{"compound": "Al3Ni", "space_group": "Pnma, orthorhombic", "system": "rearranged defect that replaces one Al with N", "method": "r²SCAN", "relaxation volume (192-site supercell) [Å³]": -3.6, "distance from the defect atom to the nearest Al atom [Å]": 1.84, "Bader charge of the N defect atom [e]": -2.53}
{"compound": "bare Ru(0001)", "system": "band of the Zn-C stretch of CH2 bonded to C and Zn (one mode per cell) at the reacting site before the step ZnEt* → Zn* + Et* (earlier: ZnEt2 dissociates at its bond to Et), 1.0 nm² cell", "method": "rev-vdW-DF2", "mean length of the stretching bonds [Å]": 1.975}
{"compound": "overlayer of Al2O3 on (001)-oriented In0.5Ga0.5As terminated by arsenic atoms", "system": "As atom (bonded to 1 Al at 2.50 Å, 1 Ga at 2.53 Å, 1 As at 2.54 Å and 1 In at 2.73 Å; 0.0 Å from the defect's centre; 1.1 Å into the In0.5Ga0.5As from the interface) at an As dangling bond (backed by one Al, one Ga and one In) (charge +1; 1.1 Å into the In0.5Ga0.5As from the interface) in a stack", "method": "HSE06 ΔSCF", "remark": "atoms' shifts narrowly missed their lab check; one small model of the interface; the alloy is an ordered stand-in", "core-level As 3d binding-energy shift (relative to the mean line inside the In0.5Ga0.5As without the defect) [eV]": 0.96}
{"compound": "Ti45Al30N25 in amorphous form", "system": "melt-quench model", "method": "PBEsol", "remark": "a learned potential made the glass", "density [g/cm³]": 4.08}